DFT results

Compound; System; Method; Remark; Adsorption energy of the intact molecule, negative when bound [eV]
methyl-functionalized amorphous SiO2 (model of SiOCH) with 2.8 Si-CH3/nm² and 1.4 OH/nm²; HfI4 adsorbed, 1.45 nm² surface unit cell; ωB97M-V//r²SCAN+rVV10; "not checked against measurements; one patch of a glass that a learned potential made; the slab may have a lower form"; -1.15